Calculated properties

Within r2SCAN+rVV10, Cs5TaO4Cl2 (Amm2, no. 38) is found to have a calculated least direct gap with spin-orbit coupling of 4.38 eV.
Within r²SCAN, KTlTiO3 (C2/c, no. 15) is found to have a calculated least direct gap with spin-orbit coupling of 3.05 eV.
Sn2Se3S (P-1) was studied in r2SCAN+rVV10, where its calculated least direct gap with spin-orbit coupling equals 0.74 eV.
Within r²SCAN, Rb2Sn2Ge2O7 (P-3m1, no. 164) is found to have a calculated least direct gap with spin-orbit coupling of 3.51 eV.
Within r²SCAN, Na6HgF8 (Fm-3m, no. 225) is found to have a calculated least direct gap with spin-orbit coupling of 3.57 eV.
Cs2La2Te3S (P3m1, no. 156) was studied in r2SCAN+rVV10, where its calculated least direct gap with spin-orbit coupling equals 2.11 eV.
Within r2SCAN+rVV10, MgHgSe2 (P-4m2) is found to have a calculated least direct gap with spin-orbit coupling of 0.93 eV.
Within r²SCAN, CsNa3Pa4O12 (Im-3, no. 204) is found to have a calculated least direct gap with spin-orbit coupling of 2.97 eV.
Within r²SCAN, MgInIO6 (P-31c, no. 163) is found to have a calculated least direct gap with spin-orbit coupling of 2.61 eV.
Within r2SCAN+rVV10, Cs2SeI (I4/mmm) is found to have a calculated least direct gap with spin-orbit coupling of 1.58 eV.
TlPb2AcBr8 (P2/m, no. 10) was studied in r2SCAN+rVV10, where its calculated least direct gap with spin-orbit coupling equals 2.79 eV.
Within r²SCAN, Ba2(OH)2ICl (P3m1) is found to have a calculated least direct gap with spin-orbit coupling of 3.81 eV.
Within r2SCAN+rVV10, Cs3AuI2 (Immm, no. 71) is found to have a calculated least direct gap with spin-orbit coupling of 3.54 eV.
Within r2SCAN+rVV10, C11H8N2OPbS (P-1, no. 2) is found to have a calculated least direct gap with spin-orbit coupling of 2.43 eV.
Within r²SCAN, Na4ZnTeO6 (C2, no. 5) is found to have a calculated least direct gap with spin-orbit coupling of 2.93 eV.
Within r2SCAN+rVV10, Magnus' green salt (diamminedichloroplatinum(II)) is found to have a calculated least direct gap with spin-orbit coupling of 0.54 eV.